Simulation summary

DFT (PBE) predicts that Mn2YGe2C (space group P4/mmm, No. 123) (strained +2.25% in shear between [100] and [001]) has a net spin moment of 0.2 μB per atom. WC gives Cu4PtPdCo2 (space group P4mm, No. 99) a net spin moment of 0.5 μB per atom. PBE+U predicts that Ni3SeO6 (space group R3, No. 146) ((10-10) in-plane biaxial strain of +1%) (remark: not the ground state) has a net spin moment of 0.6 μB per atom. HSEsol gives CuGaO2 (copper(I) gallium oxide) (space group P3m1, No. 156) a net spin moment of 0.0 μB per atom. HSE03 gives Ru2CaSrO6 (space group P4/mmm, No. 123) (pressure: 12 GPa) (remark: doubtful) a net spin moment of 0.4 μB per atom. r2SCAN meta-GGA gives Mn2Sr4O7 (space group Cmce, No. 64) a net spin moment of 0.0 μB per atom. PBE+U predicts that NiCoScO4 (space group Pmc21, No. 26) has a net spin moment of 0.6 μB per atom. optB86b-vdW gives Ni5Pd3CoFe3 (space group Pmm2, No. 25) a net spin moment of 1.2 μB per atom. r2SCAN meta-GGA predicts that Ni6PdCo (space group P4/mmm, No. 123) has a net spin moment of 0.8 μB per atom. rev-vdW-DF2 predicts that CrTiB (space group P-62m, No. 189) has a net spin moment of 0.2 μB per atom. r2SCAN meta-GGA gives Cr3CsF10 (space group Fm-3m, No. 225) a net spin moment of 0.6 μB per atom. DFT (PBEsol) gives Ni5Pt4Fe2Mn (space group P4mm, No. 99) (ε_[001] = -1.5%, uniaxial) a net spin moment of 1.2 μB per atom. PBE+D3(BJ) gives VPtHfTe6 (space group P3m1, No. 156) a net spin moment of 0.2 μB per atom. r2SCAN meta-GGA gives K2V4O9 (space group C2/m) a net spin moment of 0.3 μB per atom. r2SCAN+rVV10 predicts that In2FeF4 (space group I4/mmm) has a net spin moment of 0.6 μB per atom. DFT (PBEsol) predicts that TiTaO4 (space group Cmmm, No. 65) has a net spin moment of 0.1 μB per atom.